Calculated properties

α-cristobalite SiO2(101) with 4.9 single silanols per nm², B atom (in BCl3HHfO2; bonded to 2 O, and to O of the surface) of the adsorbed product of the step B-O-H* + HfCl4 → B-O-HfCl3* + HCl (earlier: BCl3 binds at O-H and loses Cl as HCl, then H2O replaces the grafted group's Cl with OH, releasing HCl (twice)), coverage 0.61 per nm² / r2SCAN ΔSCF on r2SCAN+rVV10 geometries (remark: its lab check passed, but had no case like this; the product may have lower forms) / boron 1s ionisation energy referred to the adsorbate-free surface's vacuum level after calibration against a single measured line: 198.86 eV
clean GaN(10-10), strained by +3.0% in its plane, neutral In atom on Ga's site, 1.40 nm² cell / r2SCAN+rVV10 / avg. In-host bond length (top atomic layer): 2.09 angstrom / ⟨d(In–host)⟩ for In in atomic layer 2: 2.14 angstrom / mean In–host bond length with In two atomic layers below the topmost layer: 2.15 angstrom / mean length of the In atom's bonds to the host (in the fourth atomic layer): 2.13 Å / average In–host bond length for In in the sixth atomic layer: 2.13 angstrom
TiO2 (anatase, 16 f.u.) with 1 of the Ti sites occupied by Pb and 1 of the O sites vacant, minimum-energy configuration among those sampled, fully optimized, Pm symmetry, axes as in undistorted anatase, ordered a ≤ b / LDA (remark: the same calculation in PBEsol on the r2SCAN+rVV10 structure missed its lab check) / ε∞,aa: 6.67 / bb component of the electronic dielectric tensor: 6.82 / optical permittivity ε∞ along c: 6.24
CaTiO3 perovskite (1 Al replacing Ti, 1 H interstitial, 8-f.u. cell), most favorable arrangement found, cell and ions relaxed, space group P1, referred to pseudo-cubic axes a ≤ b ≤ c / PBEsol on r2SCAN+rVV10 geometries (remark: not checked against measurements) / average BEC of Ca along a: 2.46 e / average Born effective charge of Ca along the b axis: 2.44 e / ⟨Z*cc⟩ of Ca: 2.44 e / average BEC of Ti along a: 6.52 e / average Born effective charge of Ti along the b axis: 6.62 e / ⟨Z*cc⟩ of Ti: 6.52 e
clean (110) surface of tungsten, reaction C6H6N* + H2O → aniline + OH* at a full inhibitor layer of aniline (bound by aniline → C6H6N* + ½ H2; 2.0 per nm²), 1.48 nm² periodic slab, gas held at 10 Pa / transition-state theory on optB88-vdW//r2SCAN+rVV10 (remark: r2SCAN+rVV10 missed its lab check on layers' densities and losses; a higher saddle may lie on the way; includes a rearrangement of the surface; the saddle covers only part of the step; the top comes before the co-reactant splits) / log10 of the site-normalised net rate (s⁻¹) at 150 °C, parallel reactions not considered: -7.5 / log10 of the site-normalised net rate (s⁻¹) at 250 °C, parallel reactions not considered: -4.6 / log10 of the site-normalised net rate (s⁻¹) at 350 °C, parallel reactions not considered: -2.6 / log10 of the site-normalised net rate (s⁻¹) at 450 °C, parallel reactions not considered: -1.2
O interstitial in an amorphous In-Zn mixed oxide (In:Zn = 1:3 by moles of metal), at a site where it rests at charge 0 as a peroxide ion, with O bonded to Zn at 2.06 Å, Zn at 2.06 Å, In at 2.40 Å, and O bonded to Zn at 1.96 Å, Zn at 2.16 Å, Zn at 2.24 Å, Fermi level at the conduction band minimum, against ½O2 / HSE06 (relaxed in HSE06) (remark: a learned potential made the glass; not checked against measurements, and a related check on crystals missed; one site in one model; a lower form of another sort isn't counted) / formation energy of the defect in the -1 charge state: 1.07 eV
OH-terminated m-HfO2(-111) (terminal OH: 2.3 nm⁻², bridging OH: 2.3 nm⁻²), F atom (in FN; bonded to N) of reacted NF3 (split into FN (on O) and 2 × F (on Hf)), 0.76 nm⁻² coverage / r2SCAN ΔSCF on r2SCAN+rVV10 geometries (remark: not checked against measurements; other products may be lower) / initial-state F 1s chemical shift referenced to N-bonded F in the free NF3 molecule: -1.54 eV
wurtzite GaN [P63mc], Ti migration by the interstitial mechanism, path: the lowest for long-range travel within one plane, charge +2 / PBEsol (remark: a change of spin could lower the barrier; the supercell may bias an open shell's anisotropy; not checked against measurements) / dE_m/dε for in-plane biaxial strain, (001) plane (ε > 0 in tension): -55 meV/% / min. dE_m/dε over orientations (uniaxial stress ∥ [100], tensile ε > 0): -93 meV/% / maximum strain derivative of the migration barrier over orientations, uniaxial stress along [100] (tensile strain positive): 50 meV/%
isolated Rh⁰–La⁰ atom pair, lowest-energy electronic state found / scalar-relativistic r2SCAN / energy gap between the two lowest electronic configurations found at 0.45 Å: 0.66 eV / energy gap between the two lowest electronic configurations found at 0.5 Å: 0.51 eV / energy gap between the two lowest electronic configurations found at 0.6 Å: 0.80 eV / energy gap between the two lowest electronic configurations found at 0.7 Å: 0.36 eV / energy gap between the two lowest electronic configurations found at 0.8 Å: 0.01 eV / energy gap between the two lowest electronic configurations found at 0.9 Å: 0.83 eV
OH* + * → H* + O* on Mo(111), with * a surface site / optB88-vdW//rev-vdW-DF2 (remark: the same calculation in rev-vdW-DF2 missed its lab check) / activation barrier relative to the adsorbed reactant: 0.94 eV
gas-phase reaction AlH3(PH3) → AlH3 + PH3 / ωB97M(2)//PBE0-D3(BJ) (remark: this method missed its lab check) / BDE_298: 55.1 kJ mol⁻¹
organosilicate glass (SiCOH) with one methyl group to three Si (modelled as Si30C10O55H30), reaction Si-O + HCl → Si-Cl + H-O of one molecule with one Si-O bond, at one 1.65 Å bond picked for a low transition state, with the attacked Si bonded to 3 O and 1 C, and the leaving O to 2 Si at an angle of 122° to the bond / rev-vdW-DF2 on r2SCAN+rVV10 geometries (remark: barely checked against measurements; the glass is a bond-switching model; probably about 0.2 eV too low, to judge by coupled cluster on molecules) / transition state energy ETS (referenced to the free gas and pristine glass): 0.73 eV / transition-state energy above the molecule's lowest state beside the bond: 1.16 eV
the gas-phase reaction AlCl2(OEt) → AlHCl2 + MeCHO / ωB97M-V//PBE0-D3(BJ) (remark: not checked against measurements; the saddle lies below the separated products) / HTS − H_reactants at 298 K, single step: 142.1 kJ mol⁻¹ / one-step Gibbs energy of the transition state relative to the reactants at 298 K and 1 bar: 145 kJ mol⁻¹ / one-step Gibbs energy of the transition state relative to the reactants at 500 K and 1 bar: 146 kJ mol⁻¹ / one-step Gibbs energy of the transition state relative to the reactants at 700 K and 1 bar: 147 kJ mol⁻¹
Ru(0001), with a full layer of H in fcc hollows, surface Ru atom (bonded to 2 H and 9 Ru, and to N of the adsorbate; level with the adsorbate-free surface's top heavy atom; one of 2 alike) beside intact adsorbed NO, coverage 0.99 per nm² / r2SCAN+rVV10 (remark: a bond of the surface opens) / ruthenium–hydrogen bond length: 1.86 angstrom / minimum Ru–Ru bond length: 2.63 angstrom / longest Ru-Ru bond distance: 2.74 angstrom / interatomic distance of the Ru-N bond (substrate to adsorbate): 2.04 angstrom
electron-impact cracking of CH2FCH2 gas to C2H3F⁺ + H + 2e⁻, parent molecule: 2-fluoroethyl radical / r2SCAN-D4//ωB97X-D3(BJ) (remark: not checked against measurements) / thermochemical threshold at 0 K: 11.54 eV
zirconium dioxide (ZrO2) [#137], substitutional P impurity at the O site (P_O) / HSE06 (remark: not checked against measurements) / max. stable charge state q: 7 e / lowest stable defect charge state: -1 e
initially bare α-Al2O3(0001), after adsorbing 15.3 HF per nm², 1.37 nm² cell / r2SCAN+rVV10 (remark: a rebuilt layer, which a real surface needn't reach; from a provisional projection) / pre-modification ⟨ICOHP(O–Al)⟩ over unbroken backbonds of outward-displaced surface O coordinated by 1 added H: -6.34 eV / average ICOHP of the intact O–Al back bonds after modification for a lifted surface O atom bonded to 1 added H: -5.59 eV
TiO2/GeO2 superlattice (anatase structure, (001) orientation), 1:1 cation layers per repeat, no external stress / PBEsol (remark: not checked against measurements) / energy relative to 0.5 anatase TiO2 + 0.5 rutile GeO2: 141.1 meV per formula unit
dissociative electron capture by Pd(OAc)2 in the gas phase giving Pd(OAc) + OAc⁻ / ωB97M-V//ωB97X-D3(BJ) (remark: not checked against measurements) / thermochemical threshold at 0 K: 0.16 eV
the gas-phase ion-pair formation e⁻ + SeO2Cl2 → SeOCl2⁺ + O⁻ + e⁻ / PBE0-D3(BJ)//ωB97X-D3(BJ) (remark: not checked against measurements) / thermochemical threshold at 0 K: 11.50 eV
Hf_Si in CoSi(100) (Co/Si-terminated, site depth 3.0 Å) / BEEF-vdW on rescaled rev-vdW-DF2 geometries (remark: the same calculation in rev-vdW-DF2 missed its lab check on pure metals) / impurity segregation energy, E(this site) − E(same site type 4.4 Å deep): -0.12 eV
gas-phase reaction La(iPr)3 → LaH(iPr)2 + propene / PBE0-D3(BJ) (remark: not checked against measurements) / enthalpy of reaction at 298 K: 119.6 kJ mol⁻¹ / ΔrS(298 K, 1 bar): 180 J/(mol K)
Na-doped rocksalt Zn0.67Mg0.33O with 4.17% cation substitution and charge-compensating vacancies on 2.08% of the oxygen sites, 0 GPa, Zn30Mg16Na2O47 quasirandom supercell, single configuration / r2SCAN+rVV10 (remark: this method missed its lab check) / E − Ewz: -19.9 meV per formula unit
isolated Ga⁰–Ru⁰ atom pair, vs. Ecm, classical scattering on the repulsive part of V(r), lowest state found / scalar-relativistic ωB97M-V (remark: not checked against measurements) / MTCS at 100 eV: 4.23 Å² / MTCS at 300 eV: 2.66 Å² / MTCS at 1000 eV: 1.45 Å² / MTCS at 3000 eV: 0.791 Å²
FE ZrO2(001) (Pca2_1) between Si-terminated NiSi2(001) plates with no voltage across them, film thickness 8 cation planes, fluorite-structured NiSi2 strained in-plane to match the film, atomically sharp interfaces, single-domain state, P measured from cubic fluorite / r2SCAN+rVV10 (remark: not checked against measurements) / principal strain ε_min of the electrode constrained to the film lattice (negative if compressive): -5.8 % / major principal strain imposed on the electrode to fit the film (positive in tension): -1.9 %
the product complex of the gas-phase abstraction RuOF4 + CH3 → RuOF3 + CH3F, doublet / ωB97X-D3(BJ) / ΔS(298 K, 1 bar) relative to separated reactants: -109.3 J/(mol K) / sum of Hirshfeld atomic charges Σq over the fragment from reactant 1: -0.24 e / α minus β electron population on the first reactant's atoms: 1.00
isolated Zr⁰–La⁰ atom pair, lowest-energy state found, with respect to the isolated atoms / scalar-relativistic LDA (remark: not checked against measurements) / pair potential V(r) at r = 1.4 Å: 46.32 eV / pair potential V(r) at r = 1.5 Å: 28.65 eV / pair potential V(r) at r = 1.6 Å: 16.90 eV / pair potential V(r) at r = 1.8 Å: 3.573 eV / pair potential V(r) at r = 2 Å: -2.030 eV / pair potential V(r) at r = 2.2 Å: -3.912 eV
Ta(CH3)2Cl* → Ta(CH3)2* + Cl* on the Si-terminated TaSi2(10-12) surface / harmonic transition-state theory on optB88-vdW//rev-vdW-DF2 (remark: the same calculation in rev-vdW-DF2 missed its lab check on barriers) / lg(k_rev/s⁻¹) at 300 °C, site-normalised, unit coverages: 9.6
interstitial H in amorphous InGaZnO4 of low density (5.24 g/cm³), 168-atom sample no. 3 / r2SCAN + transition-state theory (remark: a learned potential made the glass; the activation energy is too high, to judge by measurements) / log10 of the defect diffusion coefficient in cm²/s at 100 °C, with the Fermi level at the CBM and trapping at charge -1: -16.2 / log10 of the defect diffusion coefficient in cm²/s at 200 °C, with the Fermi level at the CBM and trapping at charge -1: -13.5 / log10 of the defect diffusion coefficient in cm²/s at 300 °C, with the Fermi level at the CBM and trapping at charge -1: -11.7 / log10 of the defect diffusion coefficient in cm²/s at 400 °C, with the Fermi level at the CBM and trapping at charge -1: -10.4
aqueous species NbOF2(OH)2(H2O)⁻, octahedral, S = 0 / ωB97M-V/SMD//B3LYP-D4 with 12 explicit outer waters / net intrinsic atomic orbital charge of the outer-sphere water molecules: -0.12 e
wet-etch step in which H3PO4 in water breaks the Si-O bond of the SiO2 cluster model Si(OSiH3)(OH)2-OSiH3, extra explicit waters: 3, etchant: 1 M, mechanism: associative / ωB97M-V/C-PCM//B3LYP-D4 (remark: this method missed its lab check; the change with temperature is unreliable) / log10 of the pseudo-first-order Eyring rate constant per bond in s⁻¹ at 80 °C and 1 mol/L etchant: 0.6 / log10 of the pseudo-first-order Eyring rate constant per bond in s⁻¹ at 160 °C and 1 mol/L etchant: 0.6
the gas-phase oxidative addition RhCl(PF3)2 + H2O → RhH(OH)Cl(PF3)2 / CCSD(T)//ωB97X-D3(BJ) (remark: the same calculation in ωB97M-V missed its lab check on activation energies; its basis overbinds saddles with such heavy atoms, so the barrier is probably too low) / enthalpy barrier at 298 K with respect to the free reactants on the singlet potential energy surface: 65.2 kJ mol⁻¹